DFT results

Ag1 Ba1 Cu1 O2 (C2/c)
functional: hybrid DFT (HSE06)
calculated density: 6.391 g/cm³
mean nearest-neighbour distance: 2.031 Å
unit-cell parameter a: 8.279 Å
length of lattice vector b: 8.257 Å
unit cell dimension c: 6.482 Å
lattice parameter β (conventional cell): 126.9 degrees

Cd3 S1 Te3 Zn1 (Cm)
functional: hybrid DFT (HSE06)
CBM effective mass: 0.12 m₀

aluminum monoxycarbide (P-4m2), +2% (001) biaxial strain
functional: RS-DDH
theoretical electronic band gap: 2.51 eV

orthorhombic strontium zirconate (Pnma), -1% (001) biaxial strain
functional: DFT (r2SCAN)
unit-cell parameter a: 5.781 Å
length of lattice vector b: 8.127 Å
unit cell dimension c: 5.840 Å
calculated density: 5.492 g/cm³
mean nearest-neighbour distance: 2.175 Å
shortest O–X distance (X in the first shell): 2.085 Å
observed: SrZrO3 (perovskite, Pnma): a = 4.101 Å (on the paper's own axes); unstrained SrZrO3 (Pnma): density 5.48 g/cm³

Ta2Nb (I4/mmm)
functional: hybrid DFT (HSE06)
formation energy from the elements: 0.00 eV/atom

perovskite Ti3AlC
functional: HSEsol
DOS near EF (about ±0.2 eV): 0.392 states/eV per atom

In1 Na2 Nb1 O4 (I-42m)
functional: DFT-PBEsol
orientationally averaged effective hole mass (harmonic average): 1.772 m₀

Cd1 Cu1 La2 Si2 (P-6m2)
functional: DFT (r2SCAN)
V/N: 23.4 Å3/atom

Ga3AlN3Sb (Amm2)
functional: DFT-PBEsol
remark: without LO-TO splitting
highest phonon wavenumber at q = 0 (without LO–TO splitting): 529 cm⁻¹

Br1 F4 I3 Rb4 (Amm2), uniaxial strain ε = +1.5% along [001]
functional: MACE-MPA-0+D3(BJ) (machine-learned potential)
E(ε) − E(0): 1.057 meV per atom
applied uniaxial stress (σ > 0 for tension): 0.614 GPa

InGa3Al2Sb6 (Pmm2)
functional: DFT (LDA)
V/N: 28.8 Å3/atom

Cd1 Cs1 I6 Y1 (P312)
functional: PET-OMAD-S+D3(BJ) (machine-learned potential)
remark: doubtful: it relaxed to a cell whose proportions differ from the given one's by over 8%; without LO-TO splitting
highest phonon wavenumber at q = 0 (without LO–TO splitting): 176 cm⁻¹